Calculated properties

- AlInGa2SbAs3 (space group Pm): revPBE+D3(BJ) volume 25.2 Å³ per atom
- NbTi3Si3Ge (space group Pm), neutral antisite Ge on the Si sublattice (site 3 of 3), 32 atoms/cell: PBEsol density of states within about 0.4 eV of the Fermi level 0.586 states/eV per atom
- rhodium, (0001)-oriented film, approximately 11 Å thick, with Co on the outermost Rh sites: PBE density of states within about 0.2 eV of the Fermi level 1.641 states/eV per atom, spin polarisation near the Fermi level -9.93 %, largest spin moment on one atom 1.942 μB
- ScAlSb2(11-20) (space group R3m), 6.7 Å thick: SCAN (remark: doubtful: the cell's symmetry or starting geometry may have kept it from a lower structure) ionization energy 4.88 eV